Within r²SCAN, Sc5O2 (C2/c) is found to have a volume scaling exponent of the magnetic moment of 0.38 and a bulk modulus under hydrostatic loading of 102 GPa.
AsP2Sr6 (Pnnm) was studied in r2SCAN+rVV10, where its volume scaling exponent of the magnetic moment equals -0.03 and its bulk modulus under hydrostatic loading equals 26.6 GPa.
Mn3TiV2 (P4/mmm) was studied in r²SCAN, where its volume scaling exponent of the magnetic moment equals 3.24 and its bulk modulus under hydrostatic loading equals 55.4 GPa.
Co3Ni5 (P2/m) was studied in r²SCAN, where its volume scaling exponent of the magnetic moment equals 0.50 and its bulk modulus under hydrostatic loading equals 219 GPa.
Co4FeMn3 (P4/mmm) was studied in r²SCAN, where its volume scaling exponent of the magnetic moment equals 0.31 and its bulk modulus under hydrostatic loading equals 203 GPa.
Co6VW (P-6m2) was studied in r²SCAN, where its volume scaling exponent of the magnetic moment equals 2.72 and its bulk modulus under hydrostatic loading equals 256 GPa.
MgHfCoIr (F-43m) was studied in r²SCAN, where its volume scaling exponent of the magnetic moment equals 2.19 and its bulk modulus under hydrostatic loading equals 154 GPa.
Co5RhSc6 (Cmmm) was studied in r²SCAN, where its volume scaling exponent of the magnetic moment equals 1.92 and its bulk modulus under hydrostatic loading equals 106 GPa.